LaOS(110)/LiRhO₂(10-14) / r2SCAN+rVV10 with HSE06 band edges / band offset VBM(LaOS) − VBM(LiRhO₂): 0.945 eV / band offset CBM(LaOS) − CBM(LiRhO₂): 0.0757 eV
SrF₂(110) grown on monoclinic Ga₂O₃(100) / r2SCAN+rVV10 / W_sep: 0.727 J/m^2 / shortest nearest-neighbour distance across the interface: 1.95 Å / dipole potential step across the interface: -1.56 eV
Rh2Si on Si(110) / r2SCAN / interfacial energy per unit area (γ_int): 0.129 J/m^2
Y/Si(110) contact / r2SCAN with HSE06 band edges / n-SBH: 0.289 eV / p-SBH: 0.830 eV; vs measured: Y on Si: Schottky barrier for electrons = 0.39 eV (n-type; contact is a silicide of the listed metal), Schottky barrier for holes = 0.68 eV ((100) face, p-type, polycrystalline contact, I-V)
Pnma GeSe(001) on Fm-3m CeO2(110) / r2SCAN+rVV10 with HSE06 band edges / band offset VBM(GeSe) − VBM(CeO₂): 1.43 eV / band offset CBM(GeSe) − CBM(CeO₂): -0.711 eV
SiO₂(001) (I-42d)/monoclinic HfZrO₄(001) [ferroelectric hafnia (100)], fit 2 / r2SCAN+rVV10 with HSE06 band edges / band offset VBM(SiO₂) − VBM(HfZrO₄): -1.52 eV / band offset CBM(SiO₂) − CBM(HfZrO₄): 0.591 eV
GaN channel with an amorphous Hf₀.₈La₀.₂O₁.₉ dielectric / r2SCAN with hybrid band edges (remark: a learned potential made the glass; this method failed a lab check: barrier for electrons) / band offset CBM(Hf₀.₈La₀.₂O₁.₉) − CBM(GaN): 1.92 eV
WTeS on MoTeS / HSE06 with r2SCAN's spin-orbit shift / computed E_g(MoTeS): 1.49 eV / computed E_g(WTeS): 1.65 eV
Fm-3m Co(100) on Fm-3m CaO(100) / r2SCAN+rVV10 / shortest nearest-neighbour distance across the interface: 2.28 Å / dipole potential step across the interface: 2.54 eV
In₀.₈₁₂₅Ga₀.₁₈₇₅As₀.₆₈₇₅P₀.₃₁₂₅/In₀.₅₆₂₅Al₀.₃₁₂₅Ga₀.₁₂₅P heterojunction, (001) orientation, at the in-plane lattice constant of InP / HSE06 + spin-orbit coupling / band offset CBM(In₀.₅₆₂₅Al₀.₃₁₂₅Ga₀.₁₂₅P) − CBM(In₀.₈₁₂₅Ga₀.₁₈₇₅As₀.₆₈₇₅P₀.₃₁₂₅): 0.701 eV / band offset VBM(In₀.₈₁₂₅Ga₀.₁₈₇₅As₀.₆₈₇₅P₀.₃₁₂₅) − VBM(In₀.₅₆₂₅Al₀.₃₁₂₅Ga₀.₁₂₅P): 0.365 eV / computed E_g(In₀.₈₁₂₅Ga₀.₁₈₇₅As₀.₆₈₇₅P₀.₃₁₂₅): 0.728 eV / computed E_g(In₀.₅₆₂₅Al₀.₃₁₂₅Ga₀.₁₂₅P): 1.79 eV
Ti₅Si₄(100)/TiO₂(110) (P4₂/mnm) interface / r2SCAN+rVV10 with HSE06 band edges (remark: this method failed a lab check: a barrier's change between two metals on one substrate) / n-SBH: 0.393 eV / p-SBH: 2.98 eV
InGaAs (93.75% In)/Al₀.₂₅Ga₀.₇₅As₀.₀₆₂₅Sb₀.₉₃₇₅ heterojunction, (001) orientation, at the in-plane lattice constant of InP / HSE06 + spin-orbit coupling / band offset CBM(Al₀.₂₅Ga₀.₇₅As₀.₀₆₂₅Sb₀.₉₃₇₅) − CBM(In₀.₉₃₇₅Ga₀.₀₆₂₅As): 1.09 eV / band offset VBM(In₀.₉₃₇₅Ga₀.₀₆₂₅As) − VBM(Al₀.₂₅Ga₀.₇₅As₀.₀₆₂₅Sb₀.₉₃₇₅): -0.577 eV / computed E_g(In₀.₉₃₇₅Ga₀.₀₆₂₅As): 0.346 eV / computed E_g(Al₀.₂₅Ga₀.₇₅As₀.₀₆₂₅Sb₀.₉₃₇₅): 0.857 eV
orthorhombic perovskite-type NaTaO₃(120)–V(110) interface / r2SCAN+rVV10 / vertical distance across the interface: 1.09 Å
ZnO(11-20)/TiO₂(112) (I4₁/amd) / r2SCAN+rVV10 with HSE06 band edges / band offset VBM(ZnO) − VBM(TiO₂): 0.354 eV / band offset CBM(ZnO) − CBM(TiO₂): -0.717 eV; vs measured: the interface of TiO2 with ZnO: valence band offset = 0.06 eV (ZnO's edge is the higher, nanostructure, ZnO nanosheets on rutile TiO2 nanowires, XPS), conduction band offset = 0.1 eV (ZnO's edge is the higher, nanostructure, ZnO nanosheets on rutile TiO2 nanowires, XPS and optical gaps)
Sc₂O₃(110)/Lu₂O₃(110) / r2SCAN+rVV10 with HSE06 band edges / band offset VBM(Sc₂O₃) − VBM(Lu₂O₃): 0.0486 eV / band offset CBM(Sc₂O₃) − CBM(Lu₂O₃): 0.0181 eV
P-3m1 SnS2(0001) on P-3m1 Tm2O2S(0001) / r2SCAN+rVV10 / W_sep: 0.521 J/m^2 / shortest nearest-neighbour distance across the interface: 3.08 Å / dipole potential step across the interface: -0.224 eV